According to transition-state theory on HSE06-D3(BJ)//r2SCAN+rVV10, the reaction Mo(PhEt)(PhEt·H)* + H2 → MoH(PhEt)* + PhEt·H2 on methylated amorphous SiO2 (a model of SiOCH), with 2.8 Si-CH3 and 1.4 OH per nm², carrying the product of O-H* + Mo(PhEt)2 → O-Mo(PhEt)(PhEt·H)* (1.45 nm² supercell, gas pressure 10 Pa) (remark: not checked against measurements; a lower path may exist; one patch of a glass that a learned potential made; the precursor's own reaction is doubtful; the slab may have a lower form) has an Arrhenius Ea of the reaction from the adsorbed state at 250 °C of 0.93 eV, a log10(k/s⁻¹) from the adsorbed state at 250 °C of 1.4, a log10 of the rate constant of the reverse reaction in s⁻¹ at 250 °C of 10.3 and a decadic logarithm of the reaction probability per incident molecule at 250 °C of -11.5. At the transition-state theory on r2SCAN+rVV10 level, the reaction Ru(cymene)(chd) → Ru(chd)* + cymene* (Ru(cymene)(chd) = (1,3-cyclohexadiene)(p-cymene)ruthenium) at a full inhibitor layer of butanethiol (bound by BuSH → C4H9S* + ½ H2; 5.6 per nm²) on clean TiN(100) surface (1.78 nm² supercell, gas pressure 10 Pa) (remark: not checked against measurements; a structure isn't fully relaxed; a surface atom is drawn up, over an unknown barrier; from a constrained structure, not a true saddle; its electronic state is in doubt; the final products' energy is unknown; the reference layer relaxed to a lower form; the top may be a constrained point on the way into the layer; with estimated vibrations) shows a log10(net TOF / s⁻¹) at 150 °C, without competing reactions of -99.0, a log10(net TOF / s⁻¹) at 250 °C, without competing reactions of -80.6 and a log10(net TOF / s⁻¹) at 350 °C, without competing reactions of -68.0.